Computed values

Calculations on the (11-20) surface plane of hafnium gallium nitride Hf2GaN (R-3m) (6.4 Å film) with r2SCAN yield an E_vac − E_F of 3.36 eV.
With PBEsol, we obtain for the (100) surface plane of barium lanthanum oxide Ba4LaO5 (I4) (17.1 Å film) an E_vac − E_F of 2.36 eV.
With DD-RSH-CAM, we obtain for Ag substituting for Zn (AgZn) (site 3 of 5) in magnesium zinc oxide MgZn5O6 (Pm) (1 in 10) a net magnetic moment of the simulation cell (spin only) of 1 μ_B and a highest spin magnetic moment among all atomic sites of 0.398 μ_B.
With PBEsol, we obtain for Cr substituting for Si (CrSi) in manganese silicide Mn3Si (Fm-3m) (1 in 8) (remark: doubtful: two programs disagree under PBEsol) a spin polarization near E_F of 39.05 %, a net magnetic moment of the simulation cell (spin only) of 2.647 μ_B and a highest spin magnetic moment among all atomic sites of 1.952 μ_B.